{"formula": "rhombohedral ordered Ga₀.₅Al₀.₅Bi (112̄0) surface", "sg": "R3m", "case": "11.2 Å film", "xc": "rev-vdW-DF2", "remark": "doubtful: it includes the strain energy of another functional's geometry", "surface energy [J/m2]": 0.48}
{"formula": "tetragonal Al2 Sr1 Zn2 (100) surface", "sg": "I4/mmm", "case": "4.2 Å film", "xc": "r2SCAN", "surface energy [J/m2]": 1.04}
{"formula": "SrY2Ni4Ga2", "sg": "C2/m", "case": "(001) surface, 7.8 Å film", "xc": "vdW-DF2", "remark": "doubtful: it includes the strain energy of another functional's geometry", "surface energy [J/m2]": 1.13}
{"formula": "Al2PSb", "sg": "I-42d", "case": "(110) surface, 10.3 Å film", "xc": "HSE12", "remark": "doubtful: it includes the strain energy of another functional's geometry", "surface energy [J/m2]": 0.79}
{"formula": "YHf4Ru5", "sg": "P4/mmm", "case": "(110) surface, 9.1 Å film", "xc": "r2SCAN+SOC", "remark": "doubtful: it includes the strain energy of another functional's geometry", "surface energy [J/m2]": 2.38}
{"formula": "tetragonal Ge1 Hf1 O4 (100) surface", "sg": "P4/nbm", "case": "5.1 Å film", "xc": "r2SCAN", "surface energy [J/m2]": 0.94}
{"formula": "Ga2I3", "sg": "P21/c", "case": "(100) surface, 12.8 Å film", "xc": "MACE-MPA-0 (machine-learned potential)", "surface energy [J/m2]": 0.06}
{"formula": "rhombohedral Co2 Ir3 (101̄1) surface", "sg": "R3̄m", "case": "4.6 Å film", "xc": "r2SCAN", "surface energy [J/m2]": 2.77}
{"formula": "monoclinic Au4 Pd2 Ti1 (100) surface", "sg": "C2/m", "case": "13.5 Å film", "xc": "EAM (force field)", "surface energy [J/m2]": 1.31}
{"formula": "PdAuSnBi", "sg": "P3m1", "case": "(11-20) surface, 8.6 Å film", "xc": "HSE06", "remark": "doubtful: it includes the strain energy of another functional's geometry", "surface energy [J/m2]": 0.70}
{"formula": "tetragonal N3 Nb1 Ti1 Zr1 (110) surface", "sg": "I4mm", "case": "8.8 Å film", "xc": "PBEsol", "surface energy [J/m2]": 1.40}
{"formula": "Hf2VCN2", "sg": "P3m1", "case": "(11-20) surface, 9.4 Å film", "xc": "MACE-MPA-0 (machine-learned potential)", "surface energy [J/m2]": 2.34}
{"formula": "monoclinic Rb2 Te5 (110) surface", "sg": "C2/m", "case": "13.5 Å film", "xc": "r2SCAN+SOC", "remark": "doubtful: it includes the strain energy of another functional's geometry", "surface energy [J/m2]": 0.14}
{"formula": "AuAg2In", "sg": "I-4m2", "case": "(100) surface, 4.2 Å film", "xc": "HSE06", "remark": "doubtful: it includes the strain energy of another functional's geometry", "surface energy [J/m2]": 0.76}
{"formula": "monoclinic HgC₄N₂H₄Br₂ (100) surface", "sg": "C2/m", "case": "17.9 Å film", "xc": "LDA", "remark": "doubtful: it includes the strain energy of another functional's geometry", "surface energy [J/m2]": 0.08}
{"formula": "tetragonal Au4 Cu1 (101) surface", "sg": "I4/mmm", "case": "5.7 Å film", "xc": "EAM (force field)", "surface energy [J/m2]": 1.27, "lab value": "Cu0.2Au0.8 (alloy): mean surface energy 1.14 J/m² (1123 K)"}
{"formula": "trigonal C1 Hf1 N1 Ta1 (112̄0) surface", "sg": "P3m1", "case": "9.3 Å film", "xc": "r2SCAN+D3(BJ)", "surface energy [J/m2]": 3.69}
{"formula": "orthorhombic Mo6 V1 W5 (001) surface", "sg": "Immm", "case": "19.9 Å film", "xc": "HSE06", "remark": "doubtful: it includes the strain energy of another functional's geometry", "surface energy [J/m2]": 3.51}
{"formula": "rhombohedral Bi2 Sb1 Te1 (101̄0) surface", "sg": "R3̄m", "case": "4.0 Å film", "xc": "PBEsol", "surface energy [J/m2]": 0.44}
{"formula": "tetragonal Ag5 Cu4 (110) surface", "sg": "I4/mmm", "case": "8.0 Å film", "xc": "r2SCAN", "surface energy [J/m2]": 1.20}
{"formula": "tetragonal Cu1 In2 Pd3 (110) surface", "sg": "P4/mmm", "case": "4.6 Å film", "xc": "PBEsol", "surface energy [J/m2]": 1.07}
{"formula": "MgZn5Se4Te2", "sg": "P31m", "case": "(10-10) surface, 18.5 Å film", "xc": "HISS", "remark": "doubtful: it includes the strain energy of another functional's geometry", "surface energy [J/m2]": 0.29}
{"formula": "hexagonal Au1 P1 Sr1 (112̄0) surface", "sg": "P6₃/mmc", "case": "8.6 Å film", "xc": "PET-OMat-S (machine-learned potential)", "surface energy [J/m2]": 0.71}
{"formula": "rhombohedral Cd1 Mg1 S1 Te1 (112̄0) surface", "sg": "R3m", "case": "6.5 Å film", "xc": "N12", "remark": "doubtful: it includes the strain energy of another functional's geometry", "surface energy [J/m2]": 0.26}
{"formula": "hexagonal Bi1 In1 N2 Sc4 (112̄0) surface", "sg": "P6̄m2", "case": "4.9 Å film", "xc": "LDA", "remark": "doubtful: it includes the strain energy of another functional's geometry", "surface energy [J/m2]": 1.57}
{"formula": "monoclinic Ba1 Cu4 P2 (110) surface", "sg": "C2/m", "case": "11.4 Å film", "xc": "optB86b-vdW", "remark": "doubtful: it includes the strain energy of another functional's geometry", "surface energy [J/m2]": 1.05}
{"formula": "monoclinic Cu2 Mn1 Zn6 (010) surface", "sg": "C2/m", "case": "3.8 Å film", "xc": "HSE06", "remark": "not the ground state; doubtful: it includes the strain energy of another functional's geometry", "surface energy [J/m2]": 1.03}
{"formula": "trigonal Al1 As1 In1 Sb1 (112̄0) surface", "sg": "P3m1", "case": "17.3 Å film", "xc": "PBEsol", "surface energy [J/m2]": 0.52}
{"formula": "Rb2TlBr3", "sg": "Immm", "case": "(010) surface, 10.1 Å film", "xc": "AM05", "remark": "doubtful: it includes the strain energy of another functional's geometry", "surface energy [J/m2]": 0.11}
{"formula": "orthorhombic Co1 Sc1 Zr2 (100) surface", "sg": "Pnma", "case": "15.4 Å film", "xc": "MACE-MPA-0 (machine-learned potential)", "surface energy [J/m2]": 1.68}
{"formula": "PbCd2Se3", "sg": "C2/c", "case": "(010) surface, 12.3 Å film", "xc": "HSE06", "surface energy [J/m2]": 0.24}
{"formula": "tetragonal Au1 Ba1 In2 Si1 (100) surface", "sg": "I4mm", "case": "9.2 Å film", "xc": "mBEEF", "remark": "doubtful: it includes the strain energy of another functional's geometry", "surface energy [J/m2]": 0.65}